DFT results

At the r2SCAN and r2SCAN+rVV10 level, W2SeS3 (P-6m2) (remark: signs depend on the cell's orientation) shows an ionic Pockels tensor component r22^ion of 0.01 pm/V.
According to r²SCAN, RbOH (Cmc21) (remark: signs depend on the cell's orientation) has an ionic Pockels tensor component r23^ion of 1.55 pm/V, an ionic Pockels tensor component r13^ion of 1.32 pm/V, an ionic Pockels tensor component r42^ion of 0.42 pm/V, an ionic Pockels tensor component r33^ion of 0.10 pm/V and an ionic Pockels tensor component r51^ion of -0.53 pm/V.
According to r²SCAN, TlCd(NO2)3 (R3) (remark: signs depend on the cell's orientation) has an ionic Pockels tensor component r33^ion of 0.40 pm/V, an ionic Pockels tensor component r11^ion of 2.61 pm/V, an ionic Pockels tensor component r13^ion of 1.14 pm/V, an ionic Pockels tensor component r51^ion of 0.88 pm/V, an ionic Pockels tensor component r41^ion of 1.57 pm/V and an ionic Pockels tensor component r22^ion of -0.81 pm/V.
At the r2SCAN and r2SCAN+rVV10 level, BaAu2GeSe2S2 (C2, no. 5) (remark: signs depend on the cell's orientation) shows an ionic Pockels tensor component r61^ion of -2.18 pm/V, an ionic Pockels tensor component r43^ion of 2.63 pm/V, an ionic Pockels tensor component r12^ion of -1.85 pm/V, an ionic Pockels tensor component r63^ion of 2.42 pm/V, an ionic Pockels tensor component r32^ion of 0.44 pm/V and an ionic Pockels tensor component r52^ion of 0.53 pm/V.
At the r²SCAN level, BeP2 (P41212, no. 92) (remark: signs depend on the cell's orientation) shows an ionic Pockels tensor component r41^ion of -0.04 pm/V.
At the r2SCAN and r2SCAN+rVV10 level, BiAlTeCl4 (I-4, no. 82) (remark: signs depend on the cell's orientation) shows an ionic Pockels tensor component r13^ion of 3.76 pm/V, an ionic Pockels tensor component r51^ion of 2.80 pm/V, an ionic Pockels tensor component r41^ion of -1.77 pm/V and an ionic Pockels tensor component r63^ion of 1.12 pm/V.
According to r²SCAN, KLiBeF4 (P63) (remark: signs depend on the cell's orientation) has an ionic Pockels tensor component r33^ion of -0.45 pm/V, an ionic Pockels tensor component r41^ion of 0.21 pm/V, an ionic Pockels tensor component r13^ion of 0.05 pm/V and an ionic Pockels tensor component r51^ion of -0.04 pm/V.
According to r²SCAN, La2GeMoO8 (I-4) (remark: signs depend on the cell's orientation) has an ionic Pockels tensor component r41^ion of -2.80 pm/V, an ionic Pockels tensor component r63^ion of -2.20 pm/V, an ionic Pockels tensor component r51^ion of -0.53 pm/V and an ionic Pockels tensor component r13^ion of -0.30 pm/V.
According to r²SCAN, half-Heusler ZrIrSb (remark: signs depend on the cell's orientation) has an ionic Pockels tensor component r41^ion of -1.18 pm/V.
At the r²SCAN level, MgAl6O10 (Cm, no. 8) (remark: signs depend on the cell's orientation) shows an ionic Pockels tensor component r33^ion of -0.07 pm/V, an ionic Pockels tensor component r13^ion of -0.05 pm/V, an ionic Pockels tensor component r23^ion of -0.05 pm/V, an ionic Pockels tensor component r11^ion of -0.05 pm/V, an ionic Pockels tensor component r31^ion of -0.03 pm/V and an ionic Pockels tensor component r51^ion of 0.00 pm/V.
According to r²SCAN, Cs2CdV2O6Cl2 (Cm, no. 8) (remark: signs depend on the cell's orientation) has an ionic Pockels tensor component r51^ion of 1.30 pm/V, an ionic Pockels tensor component r13^ion of 1.38 pm/V, an ionic Pockels tensor component r33^ion of 0.99 pm/V, an ionic Pockels tensor component r21^ion of 0.56 pm/V, an ionic Pockels tensor component r42^ion of 0.06 pm/V and an ionic Pockels tensor component r62^ion of 0.40 pm/V.
According to r²SCAN, hexagonal LiIO3 (remark: signs depend on the cell's orientation) has an ionic Pockels tensor component r33^ion of 4.86 pm/V, an ionic Pockels tensor component r51^ion of 2.75 pm/V, an ionic Pockels tensor component r13^ion of 2.81 pm/V and an ionic Pockels tensor component r41^ion of -0.82 pm/V.
At the r2SCAN and r2SCAN+rVV10 level, Sr2MgBi2 (Cmc21, no. 36) (remark: signs depend on the cell's orientation) shows an ionic Pockels tensor component r23^ion of 1.15 pm/V, an ionic Pockels tensor component r42^ion of 0.29 pm/V, an ionic Pockels tensor component r33^ion of -0.39 pm/V, an ionic Pockels tensor component r13^ion of 0.87 pm/V and an ionic Pockels tensor component r51^ion of 0.02 pm/V.
At the r²SCAN level, LaBiO3 (R3c) (remark: signs depend on the cell's orientation) shows an ionic Pockels tensor component r33^ion of -8.64 pm/V, an ionic Pockels tensor component r13^ion of -6.23 pm/V, an ionic Pockels tensor component r51^ion of -6.19 pm/V and an ionic Pockels tensor component r22^ion of -3.49 pm/V.
At the r²SCAN level, Al4C2SeS (I-4, no. 82) (remark: signs depend on the cell's orientation) shows an ionic Pockels tensor component r63^ion of -0.25 pm/V, an ionic Pockels tensor component r41^ion of -0.33 pm/V, an ionic Pockels tensor component r13^ion of 0.10 pm/V and an ionic Pockels tensor component r51^ion of 0.10 pm/V.
According to r²SCAN, β-LiGaO2 (remark: signs depend on the cell's orientation) has an ionic Pockels tensor component r33^ion of -1.20 pm/V, an ionic Pockels tensor component r23^ion of 0.45 pm/V, an ionic Pockels tensor component r42^ion of 0.42 pm/V, an ionic Pockels tensor component r13^ion of 0.49 pm/V and an ionic Pockels tensor component r51^ion of 0.34 pm/V.